First-principles data

clean GaAs(110) surface, surface As atom (bonded to 3 Ga, and to Si of the adsorbate; 0.4 Å below the adsorbate-free surface's top heavy atom) beside reacted SiH2I2 (split into H2ISi (on As) and I (on Ga)), surface concentration Γ = 0.74 nm⁻²
functional: r²SCAN ΔSCF on r²SCAN+rVV10 geometries
remark: its lab check passed, but had no case like this; its calibration, in a metal, may not carry over; other products may be lower
As 3d5/2 binding energy (referenced to the vacuum level of the adsorbate-free surface, calibrated to one measured line): 46.25 eV